Simulation summary

We ran PBEsol on aluminum-site germanium (GeAl) (site 2 of 3) in ordered Ga₀.₅Al₀.₅N (space group P3m1, No. 156) (1 in 12) and found that its energy of substitution is 4.22 eV.